DFT results

[PBEsol ΔSCF on r2SCAN+rVV10 geometries] bare W(110), surface W atom (bonded to 10 W, and to Cl of the adsorbate; level with the adsorbate-free surface's top heavy atom; one of 2 alike) beside reacted SiHCl3 (split into Cl2HSi (on W) and Cl (on W)), coverage 0.88 per nm² (remark: its lab check passed, but had no case like this; other products may be lower): binding energy Eb of the tungsten 4f7/2 level with respect to the Fermi energy after calibration to one experimental line = 31.22 eV, W 4f7/2 CLS relative to the substrate component = -0.17 eV
[r2SCAN+rVV10//rev-vdW-DF2] the reaction AlH(Me-amd)* → Al(Me-amd)* + H* on Ru(0001), Me-amd: N,N'-dimethylacetamidinate (remark: the same calculation in rev-vdW-DF2 missed its lab check): forward activation barrier from the adsorbed reactant = 0.12 eV
[r2SCAN-D4//ωB97X-D3(BJ)] gas-phase dissociative electron attachment e⁻ + ZnCl(dmae) → ZnCl⁻ + dmae, dmae: 2-dimethylaminoethoxo (remark: not checked against measurements): thermodynamic threshold energy at 0 K = 1.84 eV
[RPBE] Sn substituting for Co at the Σ11 (113)[1-10] symmetric tilt grain boundary in fluorite CoSi2, one solute atom per 0.94 nm² (remark: not checked against measurements): min E_seg vs. substitutional solute in bulk CoSi2 (E_seg < 0: segregation favored) = -0.95 eV
[ωB97M-V/C-PCM//B3LYP-D4] aqueous oxidation of the Si-Si bond of SiH3-SiH3 (a cluster model of silicon) by H2O2 with H3O⁺, extra explicit H2O: 3, etchant: 1 M and preassociated, oxidation: single-step (remark: this method missed its lab check): Gibbs free energy barrier at 25 °C (largest rise from the reactants or any preceding minimum) = 127.5 kJ mol⁻¹, base-10 logarithm of the per-bond Eyring rate in s⁻¹ at 25 °C and a pre-associated etchant concentration of 1 mol L⁻¹ = -9.5
[ωB97X-D3(BJ)] gas-phase protolysis CoCp2 + HCl → CoCpCl + CpH: molar reaction entropy ΔrS at T = 298 K and p = 1 bar = 53.0 J/(mol K), vibrational zero-point term in ΔrH = 8.9 kJ mol⁻¹
[r2SCAN meta-GGA] In-Ga-O in the amorphous phase (In:Ga at. ratio 1:5), O atom (neighbours Ga at 1.86 Å (which has 4 O), Ga at 1.87 Å (5 O), Ga at 1.90 Å (4 O); 2.49 Å from the defect) at an O vacancy holding one H (charge +1; as H on metal; the missing O was bonded to 3 Ga; nearest metals Ga at 1.8 Å, Ga at 2.2 Å, Ga at 2.3 Å, Ga at 2.8 Å and Ga at 3.4 Å) (remark: such values missed their lab check; a learned potential made the glass): ¹⁷O C_Q = 5.39 MHz, quadrupolar asymmetry = 0.48
[RPBE//r2SCAN+rVV10] amorphous Si2N2O with 1.7 NH2, 3.4 OH and 3.4 NH per nm², etch step (*NH)2(*O)Si(OH) + HCl(g) → (*NH)(*O)SiCl(OH) + *NH2 (HCl breaking the Si-N back bond), at the Si that starts bonded to O at 1.62, O at 1.66, N at 1.70 and N at 1.73 Å, whose 1.73 Å bond breaks, 1.18 nm² cell (remark: not checked against measurements; a proton is already shared or passed in the adsorbed state; one patch of a glass that a learned potential made; one site of one small amorphous model; the surface is metastable, as it has a lower form): adsorption energy E_ads before reaction (negative = exothermic) = -0.31 eV
[HSE06 ΔSCF on r2SCAN+rVV10 geometries] AlN(10-10) with one NH2 on each surface Al atom and one H on each surface N atom, surface N atom (bonded to H and Al, and to Hf of the adsorbate; accepting an H bond from N, donating an H bond to N; level with the adsorbate-free surface's top heavy atom) beside the adsorbed product of the step N-H* + HfCl4 → N-HfCl3* + HCl, at a coverage of 1.08/nm² (remark: its lab check passed, but had no case like this; the product may have lower forms): N 1s core-level binding energy (CLBE, from the surface's pre-adsorption vacuum level, aligned to one measured peak) = 400.74 eV, N 1s CLS relative to the substrate component = -0.20 eV
[PBEsol + transition-state theory with r2SCAN vibrations] Si adatom on HfSi(110) (FeB-type, Hf/Si-terminated), non-reconstructed surface (remark: the same calculation in r2SCAN missed its lab check on pure metals' adatoms; another, rearranged cut of this plane is lower; this ideal face wouldn't be stable in equilibrium): log10[Dd (cm²/s)] across [001] at T = 300 °C = -14.4
[scalar-relativistic PBE0] isolated neutral Tc–Cs atom pair, lowest-energy state found, with respect to the isolated atoms (remark: not checked against measurements): interaction energy at a separation of 1.4 Å = 51.11 eV, interaction energy at a separation of 1.5 Å = 33.45 eV, interaction energy at a separation of 1.6 Å = 21.64 eV, interaction energy at a separation of 1.8 Å = 8.406 eV, interaction energy at a separation of 2 Å = 2.872 eV, interaction energy at a separation of 2.2 Å = 0.872 eV
[ωB97M-V//ωB97X-D3(BJ)] gas-phase ion-pair formation e⁻ + PMe → P⁻ + CH3⁺ + e⁻ (remark: not checked against measurements): thermodynamic threshold energy at 0 K = 11.75 eV
[DFT-LDA] boron-doped wurtzite GaN (8.33% of cation sites), (0001) layer, -3% biaxial strain, one quasi-random Ga44B4N48 structure, lowest polarization-inversion path found with no constraint on the path, 48 formula units (remark: not checked against measurements): barrier height for polarization switching = 134.3 meV per formula unit
[rev-vdW-DF2 with HSE06 band edges] β-gallia, arsenic-for-gallium substitution, at the 4i position with 6 O nearest neighbours, average bond length 2.00 Å, with elemental reservoirs (remark: not checked against measurements): defect formation energy at mid-gap = 2.03 eV, stable charge state q at midgap EF = 2 e
[HSE06 hybrid DFT] ordered Hf0.5Zr0.5O2 [Pc], cobalt-for-hafnium substitution, spin state with total moment 4 μB for defect charge +1 and 5 μB for defect charge 0, metastable form of the defect at charge +1 (remark: the same atoms are lower as another defect; may be a broken-symmetry spin state; such values missed their lab check): effective mode energy in charge state +1, one-dimensional +1/0 configuration coordinate = 26 meV, ΔE_rel at q = 0, initial geometry q = +1 = 1.23 eV, Huang–Rhys factor on the q = 0 potential energy surface, starting from the q = +1 structure = 35, effective mode energy in charge state 0, one-dimensional +1/0 configuration coordinate = 30 meV, emission FWHM at 0 K for electron capture in charge state +1 = 0.54 eV
[transition-state theory on r2SCAN+rVV10] amorphous InGaZnO4 surface with an OH density of 6.9 nm⁻², reaction O-H* + Ru(EtCp)2 → O-Ru(EtCp)* + EtCpH (Ru(EtCp)2 = bis(ethylcyclopentadienyl)ruthenium) at a full inhibitor layer of butanethiol (bound by BuSH + OH* → C4H9S* + H2O; 5.2 per nm²), in-plane cell area 1.16 nm², pressure of the gas 10 Pa (remark: not checked against measurements; from a constrained structure, not a true saddle; one patch of a glass that a learned potential made; the slab has a lower form; with estimated vibrations): log10(ν / s⁻¹) of the reaction out of the adsorbed state at 250 °C = 12.7, base-10 logarithm of the unimolecular rate constant from the adsorbed state in s⁻¹ at 250 °C = -46.3
[r2SCAN ΔSCF on r2SCAN+rVV10 geometries] clean Mo(110), S atom (bonded to H and C, and to 2 Mo of the surface) of intact adsorbed PhSH, at a coverage of 0.89/nm² (remark: not checked against measurements; at best metastable, as a reacted form is lower): core-level S 2p3/2 binding-energy shift (relative to S bonded to H and C in gaseous PhSH, after adding the adsorbate-free surface's work function) = -0.64 eV, initial-state part of the S 2p3/2 shift (relative to S bonded to H and C in gaseous PhSH, after adding the adsorbate-free surface's work function) = 2.44 eV, final-state (screening) part of the S 2p3/2 shift (relative to S bonded to H and C in gaseous PhSH, after adding the adsorbate-free surface's work function) = -3.08 eV
[PBEsol on r2SCAN geometries] MoN [Pnma], Cu on Mo's site, rich limits set by the pure elements or spontaneous vacancies, ignoring other compounds (remark: not checked against measurements; the perfect host can distort, which makes this less sure): defect formation energy of dissolved Cu, Mo-rich chemical potentials, bulk Cu reference = 2.08 eV, defect formation energy of dissolved Cu, N-rich chemical potentials, bulk Cu reference = 1.01 eV
[HISS + transition-state theory with r2SCAN prefactors] oxygen vacancy in amorphous indium–gallium oxide (In:Ga atomic ratio 1:2), structure 5, 180 atoms per cell (remark: a learned potential made the glass; not checked against measurements; the highest saddle's energy is only estimated): activation energy for defect diffusion (charge +2, 100–400 °C) = 1.49 eV, base-10 logarithm of the diffusivity prefactor D0 in cm²/s in the +2 charge state, 100–400 °C = -1.6
[ωB97M-V/SMD//B3LYP-D4] TS2 for cleavage of the Y–O bond of the Y2O3 model cluster Y(OH)2(H2O)-OY(OH)2(H2O) by H3PO4 in water, 3 further explicit waters, etchant at 1 mol/L, a path on which the metal first binds the new group; at this point: H transfer: WBI of the Y–O bond to the leaving group = 0.47, q_IAO(central Y) = 1.41 e, IAO charge q(O) of the leaving atom = -0.82 e
[GGA-PBEsol] anatase TiO2 with 1 Gd for Ti and 1 F for O in 8 formula units, lowest arrangement found, stress-free, space group Cm, the ideal anatase cell's axes a ≤ b (remark: not checked against measurements; includes local shifts around the defects): mean Ti polar displacement ⟨ua⟩ = 0.018 angstrom, average polar displacement of Ti along b = 0.000 angstrom, site-averaged Ti polar displacement δc = 0.057 angstrom
[r2SCAN+rVV10//rev-vdW-DF2] elementary step RhI3* + * → RhI2* + I* on Rh(111) (remark: this method puts whole depositions too far uphill; the slab's lower magnetic state isn't used): ΔrE for separately adsorbed species = -0.05 eV
[r2SCAN+rVV10] near-interface O dangling-bond defect (O bonded to two Al) with additional H in a-Al2O3/monolayer MoS2, 0.9 Å into the a-Al2O3 from interface 2 (remark: one site in one model; a lower structure may be missing; not checked against measurements): passivation reaction energy (negative if exothermic) exchanging atoms with H2 molecules (Fermi level at mid-gap of monolayer MoS2) = -1.18 eV
[r2SCAN+rVV10] amorphous Si3N4 with 4.3 NH2 and 4.3 NH per 100 Å² of surface, reaction [C2H3O2]* + Hf(MeCp)2Me2 → Me* + [C2H3O2]Hf(MeCp)2Me (Hf(MeCp)2Me2 = dimethylbis(methylcyclopentadienyl)hafnium) at a full inhibitor layer of acetic acid (bound by AcOH + NH2* → C2H3O2* + NH3; 4.3 per nm²), less one molecule per cell,, surface cell area 1.16 nm² (remark: not checked against measurements; from a constrained structure, not a true saddle; its edge-sharing tetrahedra may be unusually reactive; one patch of a glass that a learned potential made; the slab has a lower form): TS energy relative to separated reactants = 0.77 eV